DFT results

Ti3TeS5 [Cm, No. 8] | HSE06+D3(BJ) (remark: doubtful: the cell and its end members may not have kept one structure) | mixing energy relative to TiTe2 and TiS2 in the R3m structure: -1.687 meV atom⁻¹
TiTeS [Cm] | r²SCAN+D3(BJ) (remark: doubtful: the cell and its end members may not have kept one structure) | mixing energy relative to TiTe2 and TiS2 in the R3m structure: -12.69 meV atom⁻¹